Calculated properties

WC run on Ti6InGaSe (F-43m) (remark: doubtful: it includes the strain energy of another functional's geometry) finished: E_mix (ref. Ti6Ga2Se and Ti6In2Se, both Fm-3m) = 5.238 meV atom⁻¹